{"formula": "NbW3O8", "sg": "Cmmm", "xc": "r²SCAN", "calculated band gap [eV]": 0.00}
{"formula": "Ge1 S2 Se2 Sn1", "sg": "Pm", "case": "+1.6% uniaxial strain along [001]", "xc": "PBE+D3(BJ)", "calculated band gap [eV]": 0.22}
{"formula": "Ba2 Ga1 O6 Ta1", "sg": "P4/mmm", "xc": "vdW-DF-cx", "calculated band gap [eV]": 1.20}
{"formula": "B2 Nb2 O7 S1", "sg": "Cm", "case": "-3% biaxial strain in the (010) plane", "xc": "revTPSS", "calculated band gap [eV]": 1.28}
{"formula": "Al3InP4", "sg": "P-43m", "xc": "HSE06@PBE", "calculated band gap [eV]": 2.41}
{"formula": "In3Cu5O4", "sg": "Cm", "case": "at 6 GPa", "xc": "PW91", "calculated band gap [eV]": 0.00}
{"formula": "vacancy-ordered double perovskite Rb2HfCl6", "sg": "Fm-3m", "xc": "LDA", "calculated band gap [eV]": 3.78}
{"formula": "Hf3 S1 Se7 Zr1", "case": "2D slab", "xc": "BLYP", "calculated band gap [eV]": 0.49}
{"formula": "Al8 Ca1 Co2 In1", "sg": "Cmmm", "xc": "GGA-PBE", "calculated band gap [eV]": 0.00}
{"formula": "LaN", "sg": "Fm-3m", "case": "on the lattice of InN", "xc": "rev-vdW-DF2", "calculated band gap [eV]": 0.00}
{"formula": "Al1 O4 Ta1", "sg": "I-4m2", "case": "-3% biaxial strain in the (001) plane", "xc": "PBE0@PBE", "calculated band gap [eV]": 4.84}
{"formula": "rhombohedral BiFeO3", "sg": "R3c", "case": "at 2.5 GPa", "xc": "GGA-PBE", "remark": "doubtful", "calculated band gap [eV]": 0.97}
{"formula": "Cd1 Se1 Te5 Zn5", "sg": "P3m1", "xc": "HSE06@PBE", "calculated band gap [eV]": 1.21}
{"formula": "cubic HfO2", "xc": "r²SCAN", "calculated band gap [eV]": 4.38, "experimental value": "HfO2 (phase not stated): band gap 5.8 eV (approximate)"}
{"formula": "Hf1 O4 Ti1", "sg": "Pmn2_1", "case": "-3.6% biaxial strain in the (010) plane", "xc": "GGA-PBEsol", "calculated band gap [eV]": 3.80, "experimental value": "Hf1 O4 Ti1 (orthorhombic, Pbcn): optical gap 3.42 eV (nanostructure, nanocrystalline sputtered film, allowed indirect transition, optical transmission)"}
{"formula": "Ruddlesden-Popper La2CoO4", "sg": "I4/mmm", "case": "spins alternating (110) planes", "xc": "GGA-PBE", "calculated band gap [eV]": 0.00}
{"formula": "MgCd2Ca2HgO6", "sg": "Cm", "xc": "GGA-PBEsol", "calculated band gap [eV]": 0.75}
{"formula": "Pb3 S6 Sn2 Zn1", "sg": "P4mm", "case": "at 0.5 GPa", "xc": "r²SCAN", "calculated band gap [eV]": 0.39}
{"formula": "N3 Nb1 Ti1 W1", "sg": "P3m1", "xc": "rVV10", "calculated band gap [eV]": 0.00}
{"formula": "AuCuSn2", "sg": "P-3m1", "case": "-1.5% uniaxial strain along [1-100]", "xc": "GGA-PBE", "calculated band gap [eV]": 0.00}
{"formula": "Ge3 Pb2 Sn1", "sg": "I-4m2", "xc": "TPSS", "calculated band gap [eV]": 0.00}
{"formula": "zinc-blende GeC", "sg": "F-43m", "xc": "GW (G0W0 from PBE)", "calculated band gap [eV]": 2.31}
{"formula": "Pt1 Te2", "case": "2D slab, +1.5% uniaxial strain along a shortest lattice vector", "xc": "PBE0@PBE", "calculated band gap [eV]": 1.56}
{"formula": "B2 TiCu", "xc": "r²SCAN", "calculated band gap [eV]": 0.00}